Compound & Symmetry & Case & Method & Remark & Result & measured \\
\hline
Ge2 Pt1 S3 Se3 & - & ultrathin sheet, keeping the Sn$_{2}$PtS$_{3}$Se$_{3}$ lattice & DFT-PBE & - & hole mass (harmonic mean over directions) 0.485 m_e & - \\
Al1 La2 O6 Ru1 & P4/mmm, no. 123 & at 16 GPa & DFT-PBEsol & - & density of states within about 0.2 eV of the Fermi level 0.268 states/eV per atom & - \\
La1 N1 & Fm$\bar{3}$m, no. 225 & keeping the InN lattice & WC & - & density of states at the Fermi level 0.423 states/eV per atom; mean Fermi velocity 7.025 10⁵ m/s & - \\
bcc Fe & Im-3m & - & DFT-r2SCAN & - & elastic Debye temperature 421.5 K & Debye temperature 464 K (α, calorimetric, low-temperature limit) \\
nickeline (NiAs) & P63/mmc & - & DFT-r2SCAN & - & density of states within about 0.2 eV of the Fermi level 0.493 states/eV per atom; mean Fermi velocity 6.023 10⁵ m/s & - \\
Sc2InAl2N5 & C2/c & - & DFT-r2SCAN & - & volume 10.5 Å³/atom & - \\
As1 Sb1 Si2 Te5 & P3m1, no. 156 & ordered P3m1 structure with 40% unlike-atom pairs & rev-vdW-DF2 & - & energy relative to the P3m1 order with 20% unlike pairs -1.993 meV/atom & - \\
Al2 Cd1 O6 Sn1 & P$\bar{3}$m1, no. 164 & (0001) biaxial strain, ε = -1.5% & r2SCAN+D3(BJ) & without LO-TO splitting & top optical phonon 946 cm-1 & - \\
Pt3Ni3GeSi2 & P-6 & - & PET-OMat-S (machine-learned potential) & - & shear modulus (Hill average) 54.51 GPa; Young's modulus (Hill average) 149.3 GPa; elastic constant C11 257.5 GPa; elastic constant C12 161.0 GPa; elastic constant C13 166.3 GPa; elastic constant C33 224.4 GPa & - \\
Ag1 Al1 Cu1 & Imm2, no. 44 & - & MACE-MPA-0 (machine-learned potential) & doubtful & volume 14.7 Å³/atom & - \\
Ba2 Cu2 La1 O7 Tl1 & Pmm2, no. 25 & +0.5% [001] uniaxial strain & MACE-MPA-0 (machine-learned potential) & - & volume 15.5 Å³/atom & - \\
As3 B1 In2 & Imm2, no. 44 & - & DFT-PBEsol & - & volume 22.4 Å³/atom & - \\
Nb1 S4 Sn1 & C2/m, no. 12 & - & DFT-PBE & doubtful: it includes the strain energy of another functional's geometry & energy of formation -0.64 eV/atom & - \\
Ge1 Hf1 O8 Si2 & P2/m, no. 10 & - & WC & doubtful: it includes the strain energy of another functional's geometry & energy of formation -2.56 eV/atom & - \\
Ba1 Cd4 Sb4 Sr1 & P2/m, no. 10 & keeping the BaCaCd$_{4}$Sb$_{4}$ lattice & DFT (LDA) & - & density of states within about 0.2 eV of the Fermi level 0.043 states/eV per atom & - \\
Br1 Cl1 Cr1 & P4/nmm, no. 129 & - & DFT-PBE & - & density of states within about 0.2 eV of the Fermi level 1.403 states/eV per atom; spin polarisation near the Fermi level 100 %; largest spin moment on one atom 3.779 μB & - \\
F4 Sc1 Tl1 & P4/mmm, no. 123 & +3% [001] uniaxial strain & DFT-r2SCAN & - & volume 18.2 Å³/atom & - \\
ZrO2 & P42/nmc & at 8 GPa & rSCAN & - & calculated band gap 4.67 eV & ZrO2 (tetragonal, P42/nmc) at ambient pressure: band gap 5.8 eV \\
As1 I2 Pb1 Y1 & P$\bar{6}$m2, no. 187 & - & DFT (LDA) & - & calculated smallest direct gap 0.662 eV & - \\
Hg1 Se1 Te1 Zn1 & R3m, no. 160 & (10$\bar{1}$0) biaxial strain, ε = -4.5% & Stillinger-Weber (force field) & - & energy relative to the unstrained cell 31.89 meV/atom; mean in-plane stress, positive in tension -4.295 GPa & - \\
Hf3 O8 Sn1 & P3m1, no. 156 & (10$\bar{1}$0) biaxial strain, ε = -1% & HSE06@PBE & - & calculated smallest direct gap 5.561 eV & - \\
H2 Nb1 S6 Ta1 & R3, no. 146 & - & PBE+D3(BJ) & - & energy of formation -0.54 eV/atom & - \\
Hf5 Li1 & P$\bar{6}$2m, no. 189 & - & SevenNet-0 (machine-learned potential) & - & shear modulus (Hill average) 14.99 GPa; Young's modulus (Hill average) 42.67 GPa; elastic constant C11 109.2 GPa; elastic constant C12 77.98 GPa; elastic constant C13 88.07 GPa; elastic constant C33 114.0 GPa & - \\
ReMoO6 & P4/mmm & -2% biaxial strain in the (001) plane & DFT (LDA) & - & density of states within about 0.2 eV of the Fermi level 0.146 states/eV per atom; energy relative to the unstrained cell 25.31 meV/atom; mean in-plane stress, positive in tension -16.11 GPa & - \\
La2 Pb1 S4 & I$\bar{4}$2d, no. 122 & (110) biaxial strain, ε = -1.6% & DFT-PBEsol & - & calculated band gap 2.08 eV & - \\
CoAuPb4 & I422 & - & MACE-MPA-0 (machine-learned potential) & - & bulk modulus 60 GPa & - \\
CuMn2BiSe4 & Cm & - & PET-OMat-S (machine-learned potential) & - & bulk modulus 46 GPa & - \\
rocksalt TiN & Fm$\bar{3}$m, no. 225 & under uniaxial strain of +1% in the [001] direction, other dimensions fixed & GFN1-xTB (tight binding) & - & energy relative to the unstrained cell 1.526 meV/atom; uniaxial stress, positive in tension 3.536 GPa & - \\
Hf3ZrO8 & Amm2 & +2% uniaxial strain along [001] & DFT-PBEsol & without LO-TO splitting & top optical phonon 687 cm-1 & - \\
AgCl & - & sheet & DFT-PBEsol & - & energy of formation -0.35 eV/atom & - \\
Au1 Rb1 Se1 & Cmcm, no. 63 & - & DFT-PBEsol & - & calculated smallest direct gap 1.837 eV & - \\
Lu2GaAlO6 & C2/m & - & DFT-PBE & doubtful: it includes the strain energy of another functional's geometry & energy of formation -2.78 eV/atom & - \\